Calculated properties

We ran TASK on a Ge dangling bond (backed by two Si and one Ge) with N in place of the Ge near the interface of SiO2 on relaxed Si0.25Ge0.75(001) (0.9 Å from interface 1 on the Si0.25Ge0.75 side) (remark: one site in one model; a metastable level in HSE06; the same calculation in HSE06 missed its lab check) and found that its transition level above valence band of Si0.25Ge0.75 (0/-1) is 0.60 eV and its transition level above valence band of Si0.25Ge0.75 (-1/-2) is 0.74 eV.